First-principles data

## cubic AsGa, missing Ga atom adjacent to the H interstitial, charge 0, spin 1, about Cs symmetry, nucleus: As with 4 Ga at 2.45 to 2.47 Å, 4.06 Å from the atom with the most spin, mean of 2 alike
r2SCAN on HSE06 geometries results
remark: the ground state is unsure; the isotropic part lacks core polarization; in a test radical the isotropic part was over 25% off the all-electron value
isotropic ⁷⁵As hyperfine coupling a: 10.4 MHz
axial ⁷⁵As hyperfine coupling b (A∥ = a + 2b): 9.49 MHz

## alpha-quartz SiO2 (space group P3221), As on Si's site next to C on O's site, charge 0, spin 1/2, about C1 symmetry, nucleus: As with 2 O at 1.79 to 1.80 Å and 1 C at 1.89 Å, part of the defect, 1.89 Å from the atom with the most spin
HSE06 results
remark: the isotropic part lacks core polarization; in a test radical the isotropic part was over 25% off the all-electron value
isotropic ⁷⁵As hyperfine coupling a: -6.22 MHz
axial ⁷⁵As hyperfine coupling b (A∥ = a + 2b): -16.6 MHz

## diamond cubic Si (space group Fd-3m), As on Si's site next to interstitial N, charge +1, spin 1/2, about C1 symmetry, nucleus: As with 4 Si at 2.40 to 2.42 Å, part of the defect, 4.57 Å from the atom with the most spin
PBEsol on HSE06 geometries results
remark: this charge is never the stable one; rough, as it's sensitive to the k-mesh; the isotropic part lacks core polarization; in a test radical the isotropic part was over 25% off the all-electron value
isotropic ⁷⁵As hyperfine coupling a: -1.10 MHz
axial ⁷⁵As hyperfine coupling b (A∥ = a + 2b): 2.07 MHz